Computed values

When MoW2S9 (Cmmm) (at 3 GPa) is calculated with GFN1-xTB (tight binding), the computed band gap E<sub>g</sub> is 0.00 eV.